r2SCAN+rVV10 gives In15FeSe16 [P3m1] a highest spin magnetic moment among all atomic sites of 3.642 μ_B.
DSH+SOC predicts that ordered PbS0.6Se0.4 [Fmmm] has a computed gap between the highest occupied and lowest unoccupied levels of 0.200 eV.
PET-OMAD-S (machine-learned potential) gives the V_{Ga}^{0} defect (next to 1 N) in Ga5NAs4 [Imm2] (supercell size: 30 atoms, reference: pure elements) a ΔEf of 2.87 eV.
DFT-r2SCAN predicts that Ta2WMn [Fm-3m] has a lattice parameter along the a axis of 6.293 Å.
HSE06+D3(BJ) predicts that ZrI2Cl [Amm2] has a computed gap between the highest occupied and lowest unoccupied levels of 0.830 eV.
DFT-r2SCAN gives a (11-20)-oriented SrIrGaO6 surface [P312] (slab thickness = 10.3 Å) a valence band maximum below the vacuum level of 6.05 eV.
PET-OMat-S (machine-learned potential) predicts that Sc4Ni3PtSe14 [R-3m] has an incompressibility of 82 GPa.
MACE-MPA-0 (machine-learned potential) predicts that the V_{Ti}^{0} defect (site 1 of 2) in Cu2Ti3O8 [C2/m] (supercell size: 26 atoms, reference: pure elements) (remark: not the ground state) has a ΔEf of 10.58 eV.
DFT-PBEsol predicts that KNaRu2O6 [C2/c] (remark: not the ground state) has an incompressibility of 22 GPa.
DFT-PBEsol predicts that ZrNbMn4 [P-3m1] has a magnetic moment per atom of 0.13 Bohr magnetons per atom.
rVV10 gives ordered Pd3Te0.5Se3.5 [Cm] a volume per atom of 21.2 Å3/atom.
DFT-r2SCAN gives Cd2OSe [I-42d] a mass per unit volume of 6.103 g/cc, a mean nearest-neighbour distance of 2.328 Å, a lattice parameter along the a axis of 5.624 Å, a unit cell dimension c of 11.01 Å and a mean nearest-neighbour (NN) distance of selenium for a coordination number of 4 of 2.655 Å.
DFT-PBEsol predicts that a (10-10)-oriented Hf2TlC surface [P63/mmc] (slab thickness = 8.6 Å) has a DOS within ~0.2 eV of EF of 0.566 states/eV per atom.
DFT-PBEsol predicts that a (11-20)-oriented SrCu surface [R-3m] (slab thickness = 4.3 Å) has a γ_surf of 0.69 J/m².
PBEsol+DMFT gives W substituting for Mo in VTaMo2O10 [P4mm] (1 in 4) a largest paramagnetic-state d-shell local moment at long times of 0.757 μ_B and a highest instantaneous on-site magnetic moment of the d electrons of 1.661 μ_B.
DFT-r2SCAN gives the (110) surface of PuIn [P4/mmm] (6.6 Å film) an electron work function of 3.19 eV.